DFT results

Q: What does r2SCANh give for Sn2Li2Te3 in R-3m?
A: The formation energy from the elements is -0.63 eV atom⁻¹.

Task: estimate the r2SCAN+U result for Ni5SiO8 in F-43m.
Answer: formation energy from the elements -1.51 eV atom⁻¹

Task: estimate the DFT-PBEsol result for BaHgS2 in C2/m.
Answer: density 5.56 g cm⁻³ and decomposition energy ΔEd (compound minus competing phases) 94 meV/atom
Experimentally, BaHgS2 (Pmc21) has a density of 5.92 g/cm³ (measured density).

Q: What does ensemble Monte Carlo (on r2SCAN's valleys corrected by HSE06) give for CdSiSe2S in C222_1 (bands: hse06, direction: fastest, kelvin: 300, field: 100, length: 50)?
A: The maximum of the electron velocity–field curve is 1.41 10⁷ cm/s, the electric field to reach 90% of the maximum electron drift velocity is 57 kV/cm, the field strength at which the electron drift velocity vd peaks is 76 kV/cm, the drop in electron drift velocity from its peak to its value at twice the peak field is 34 %, the electron drift velocity under an applied field of 100 kV/cm is 1.29 10⁷ cm/s and the ensemble-averaged electron energy at a field strength of 100 kV/cm is 0.328 eV.

Task: estimate the DFT (r2SCAN) result for the (001) surface of Dy2Si2O7 in P-1 (another cut).
Answer: surface energy σ 1.08 J m-2

Task: estimate the DFT (r2SCAN) result for α-strontium cyanamide in Pnma.
Answer: total magnetic moment per atom 0.00 μ_B/atom

Q: What does DFT (r2SCAN) give for spinel Rh2MnO4?
A: The largest atomic magnetic moment is 3.94 μB, the saturation magnetization is 0.00 T and the min(E_non-FM) − EFM is -16 meV per magnetic atom.

Q: What does DFT (r2SCAN) give for KBa3VAs4 in P-43n?
A: The incompressibility is 36 GPa.